With r²SCAN, we obtain for Be on In's site at the In core of the Lomer edge dislocation in InP (space group F-43m) (Burgers vector 1/2⟨110⟩, line along ⟨110⟩, glide plane (001), core structure: 5/7 ring, one defect per 16.7 Å of line) (remark: this method missed its lab check in Si; includes the potential of a charged line, which depends on the cell; the crystal between the cell's cores is strongly sheared) a defect–dislocation binding energy at EF = EV + 0.37 eV, positive for attraction of 0.90 eV and a defect–dislocation binding energy at EF = EV + 0.61 eV, positive for attraction of 0.42 eV.
With harmonic transition-state theory on rev-vdW-DF2, we obtain for the reaction IrO(MeCp)* → Ir(MeCp)* + O* on Ir(111) (remark: this method missed its lab check on barriers; an adsorbate's ring lies on the surface, and has nearly left its metal) a lg(k_fwd/s⁻¹) at 200 °C of 8.1, a lg(k_fwd/s⁻¹) at 300 °C of 9.2 and a lg(k_fwd/s⁻¹) at 400 °C of 9.9.
With r2SCAN on HSE06 geometries, we obtain for Os on Ga's site in wurtzite GaN (space group P63mc) (charge +3, spin 1, about C3v symmetry, nucleus: Ga with 4 N at 1.92 to 2.08 Å, 3.29 Å from the atom with the most spin, mean of 3 alike) (remark: the isotropic part lacks core polarization; in a test radical the isotropic part was over 25% off the all-electron value) an isotropic hf interaction constant a of ⁶⁹Ga of 9.67 MHz and an axial hyperfine coupling constant b of ⁶⁹Ga (with A∥ = a + 2b) of 3.85 MHz.
Calculations on an Al atom (in C2H6Al; bonded to 2 C, and to 2 O of the surface) of reacted AlMe3 (split into C2H6Al (on O) and C2H6 (with CH3 from the slab, with no bond to the surface)) on SiO₂(101) (α-cristobalite, 4.9 OCH₃ nm⁻²) (coverage 0.61 per nm²) with PBEsol ΔSCF on r2SCAN+rVV10 geometries (remark: its lab check passed, but had no case like this; its calibration, in a metal, may not carry over; other products may be lower) yield an Al 2p3/2 BE (vs. E_vac of the adsorbate-free surface, one-point calibration to experiment) of 77.71 eV.
With RPBE, we obtain for Mn diffusion along the Σ3(112)[11̄0] symmetric tilt GB in bcc Mo (remark: the same calculation in r2SCAN missed its lab check) a diffusion barrier of the Mn_MoV_Mo pair along [11̄0] of 1.23 eV, a diffusion barrier of the Mn_MoV_Mo pair along [111̄] of 1.21 eV, a migration energy of the Mn interstitial or interstitialcy along [11̄0] of 1.03 eV and a migration energy of the Mn interstitial or interstitialcy along [111̄] of 1.21 eV.
With rev-vdW-DF2, we obtain for single Cs atom on freestanding 1H-NbS₂ monolayer with an S divacancy formed by removing the top and bottom S atoms of one column (remark: not checked against measurements) a penetration barrier through the sheet from the landing site of 4.72 eV.
Calculations on Sn incorporated on the Zr sublattice (SnZr) in ZrO₂ (space group Pca2₁, orthorhombic) with HSE (remark: a further charge may be stable) yield a highest stable charge state of 0.00 e and a lowest stable charge state q of -2 e.
With optB88-vdW//rev-vdW-DF2, we obtain for Al(CH3)Cl adsorbed on Al-terminated D023-ZrAl3(110) (remark: the same calculation in rev-vdW-DF2 missed its lab check) an energy of formation from Al(s), CH₄(g), HCl(g) and H₂(g) of -1.77 eV.
Calculations on Nb incorporated on the Si sublattice (NbSi) in 4H-SiC (4H polytype, quasi-cubic (k) Si site, charge -1, 2 unpaired electrons, no free-carrier scattering, 1e20 defects/cm³, averaged over directions) with PBEsol (partly with r2SCAN force constants) + T-matrix and Boltzmann transport (remark: the same calculation in r2SCAN missed its lab check on dopants that give free carriers; the defect's scattering is probably a little low; leaves out scattering by the defect's spin or reorientation; rough, as its electronic state depends on the k-points; sensitive to a small gap between the defect's levels) yield a lattice thermal conductivity at 300 K with defect scattering from force-constant changes only of 226 W/m-K.
With ωB97M-V/SMD//B3LYP-D4, we obtain for the transition state in the aqueous cleavage of the Sc-O bond of Sc(OH)2(H2O)-OSi(OH)3 (a cluster model of a silicate of Sc) by acid hydrolysis with H3O⁺ (3 further explicit waters, etchant at 1 mol/L, hydrolysis; at this point: Sc-O breaks) a Wiberg bond index of the Sc–O bond to the leaving group of 0.06, a charge of the central Sc in Knizia's intrinsic atomic orbital scheme of 1.43 e and a leaving O atom charge (IAO) of -0.89 e.
Calculations on Zn 4-mer on monolayer hexagonal BN (lowest heaped or upright form) with r2SCAN+rVV10 yield a smallest Zn-Zn separation within the cluster of 2.58 Å, a d_min to surface N of 3.58 Å, a sum of the Bader charges of the cluster atoms of 0.05 e, a Hirshfeld net spin population N↑ − N↓ of the cluster of 0.0 Bohr magnetons and an E_adh (vs. isolated cluster at its as-adsorbed geometry, positive if bound) of 0.42 eV.
With HSE06 (partly with r2SCAN force constants) + T-matrix and Boltzmann transport, we obtain for Ni incorporated on the Ga sublattice (NiGa) in β-Ga₂O₃ (space group C2/m, monoclinic) (octahedral Ga site, charge +1, no free-carrier scattering, 1e20 defects/cm³, axes b < c < a) (remark: the same calculation in r2SCAN missed its lab check on dopants that give free carriers; the defect's scattering is probably a little low; the change in the bonds probably reaches beyond the atoms calculated) a κph (∥ a, 300 K) of 11.7 W/m-K, a κL along b at 300 K of 18.6 W/m-K and a κ_lat normal to the ab plane at 300 K of 15.7 W/m-K.